{"compound": "La4Cu3Sb8", "space_group": "P-4m2, tetragonal", "method": "r2SCAN+rVV10", "states at the Fermi level [per eV per atom]": 0.33}
{"compound": "neptunium sesquicarbide", "space_group": "I-43d, cubic", "method": "r2SCAN", "states at the Fermi level [per eV per atom]": 0.42}
{"compound": "BaGaAl", "space_group": "C2, monoclinic", "method": "r2SCAN", "states at the Fermi level [per eV per atom]": 0.27}
{"compound": "Cr3S4", "space_group": "Fd-3m, cubic", "method": "r2SCAN", "states at the Fermi level [per eV per atom]": 0.34}
{"compound": "Fe2Ni5Pt2", "space_group": "C2/m, monoclinic", "method": "r2SCAN", "states at the Fermi level [per eV per atom]": 0.75}
{"compound": "Y2MgSn", "space_group": "P4/mmm, tetragonal", "method": "r2SCAN", "states at the Fermi level [per eV per atom]": 0.56}
{"compound": "ordered CoSb0.75As0.25", "space_group": "Pmm2, orthorhombic", "method": "r2SCAN", "states at the Fermi level [per eV per atom]": 0.49}
{"compound": "Ca4TlPbN2", "space_group": "Amm2, orthorhombic", "method": "r2SCAN", "states at the Fermi level [per eV per atom]": 0.20}